First-principles data

TaPbS2 (P6_3/mmc)
functional: GGA-PBE
remark: doubtful
N(E) within ~0.2 eV of EF: 0.336 states/eV per atom